DFT results

We ran DFT-r2SCAN on the vanadium oxide V3O7 (C2/c, monoclinic) and found that its shear modulus is 54 GPa and its Young's modulus is 142 GPa. We ran r2SCAN+U on the niobium vanadium oxide NbV7O8 (C2/m, monoclinic) and found that its shear modulus is 104 GPa and its Young's modulus is 262 GPa. When the magnesium niobium nitride Mg2NbN3 (C2/c, monoclinic) is calculated with DFT-r2SCAN, the shear modulus is 76 GPa and the Young's modulus is 197 GPa. We ran r2SCAN+U on the yttrium chromium oxide YCrO3 (R3c, rhombohedral) and found that its shear modulus is 87 GPa and its Young's modulus is 222 GPa. We ran DFT-r2SCAN on Ti3CrC4 (I4/mmm) and found that its shear modulus is 170 GPa and its Young's modulus is 416 GPa. We ran DFT-r2SCAN on intermetallic Ti4Ni3Sn4 (P-43m, cubic) and found that its shear modulus is 59 GPa and its Young's modulus is 152 GPa. We ran DFT-r2SCAN on the manganese aluminum germanide Mn2AlGe (I4/mmm, tetragonal) and found that its shear modulus is 70 GPa and its Young's modulus is 172 GPa. When the platinum hafnium nitride PtHf4N3 (P6_3/mmc, hexagonal) is calculated with DFT-PBEsol, the shear modulus is 107.2 GPa and the Young's modulus is 280 GPa. We ran DFT-r2SCAN on the manganese iron germanide Mn2Fe3Ge (P6_3/mmc, hexagonal) and found that its shear modulus is 77 GPa and its Young's modulus is 191 GPa. We ran DFT-r2SCAN on K3Nb4O24Sr5V4 (C2, monoclinic) and found that its shear modulus is 106 GPa and its Young's modulus is 261 GPa. We ran r2SCAN+rVV10 on Bi2MgHfO8 (Imm2) and found that its shear modulus is 74 GPa and its Young's modulus is 193 GPa. When intermetallic Mn2CuGa (P4/mmm, tetragonal) is calculated with DFT-r2SCAN, the shear modulus is 50 GPa and the Young's modulus is 128 GPa. When 6H-SiC (P63mc) is calculated with DFT-r2SCAN, the shear modulus is 203 GPa and the Young's modulus is 469 GPa. In experiments on SiC (P63mc), the shear modulus is 183 GPa (α (mainly 6H), ceramic, pressureless sintered with B, residual graphite, density 3.163 g/cm3, ultrasonic wave speeds) and the Young's modulus is 410 GPa (α (mainly 6H), ceramic, 99.3% dense, sintered with 3700 ppm B, minor graphite). When Ac2BaNi2O12PbRu2 (R-3, rhombohedral) is calculated with DFT-r2SCAN, the shear modulus is 65 GPa and the Young's modulus is 171 GPa. When the lithium beryllium nitride LiBe4N3 (P3m1, trigonal) is calculated with DFT-r2SCAN, the shear modulus is 111 GPa and the Young's modulus is 272 GPa. We ran DFT-r2SCAN on C2Fe4Mn3Si2V3 (F-43m, cubic) and found that its shear modulus is 111 GPa and its Young's modulus is 274 GPa.